First-principles data

Compound; Space group; Method; Electron ⟨v⟩ over the first 50 nm travelled at F = 300 kV/cm [10⁷ cm/s]; v_drift (electrons, F = 300 kV/cm) [10⁷ cm/s]
ZnIn2SnO6; R3, #146; ensemble Monte Carlo (on r2SCAN's valleys corrected by HSE06); 2.74; 2.82
rutile GeO2; P42/mnm, #136; ensemble Monte Carlo (on r2SCAN's valleys corrected by HSE06); 2.30; 2.38